DFT results

crystal  system  theory  remark  E$_{TS}$ − E(separated reactants) [eV]  activation barrier from the adsorbed state [eV]  transition-state energy difference between the inhibited and uninhibited surfaces (inhibited − uninhibited, each at its best site) [eV]
a-SiO$_2$ (4.1 OH/nm²)  reaction O-H* + RuO4 → O-RuO3(OH)* at a full inhibitor layer of butanoic acid (bound by nPrCOOH + OH* → C4H7O2* + H2O; 3.4 per nm²), less one molecule per cell,, lateral cell area: 1.45 nm²  HSE06-D3(BJ)//r2SCAN+rVV10  not checked against measurements; one patch of a glass that a learned potential made; the slab has a lower form  0.83  1.34  0.02